crystal	space group	case	experiment	theory	remark	surface energy per unit area [J m⁻²]
Au4CuGa	Cmmm	(100)-oriented surface, film thickness 8.3 Å	-	PET-MAD-S 1.6 (machine-learned potential)	-	1.0
CaBi2O4	C2/m	(001)-oriented surface, film thickness 18.3 Å	-	SCAN	doubtful: it includes the strain energy of another functional's geometry	0.3
Y2Pt2In3	C2/m	(001)-oriented surface, film thickness 6.8 Å	-	HSE06	doubtful: it includes the strain energy of another functional's geometry	1.1
CoNi2Cu2Al5	P4mm	(110) surface, 4.1 Å film	-	r²SCAN	-	1.6
Zr	Fm-3m	(110) surface, 4.7 Å film	Zr (α (hcp), P63/mmc): mean surface energy 1.9 J/m²	HSE06	doubtful: it includes the strain energy of another functional's geometry	1.7
ZrRuRhGa	F-43m	(110)-oriented surface, film thickness 8.8 Å	-	rev-vdW-DF2	doubtful: it includes the strain energy of another functional's geometry	2.2
Li2PtAl	F-43m	(110) surface, 12.7 Å film	-	r2SCAN+SOC	-	1.1
HgZn2Te3	Cc	(010) surface, 13.2 Å film	-	HSE06	-	0.2
Y3Ru2Ge4	C2/m	(010)-oriented surface, film thickness 4.3 Å	-	r²SCAN	-	1.5
Pd8AuSn2	C2/m	(110) surface, 7.8 Å film	-	HSE06	doubtful: it includes the strain energy of another functional's geometry	1.4
Sc3Pt2In	P4/mmm	(101)-oriented surface, film thickness 12.6 Å	-	r²SCAN	-	1.5
tetragonal double perovskite Sr2ZnWO6	-	(100)-oriented surface, film thickness 11.1 Å	-	LDA	doubtful: it includes the strain energy of another functional's geometry	1.6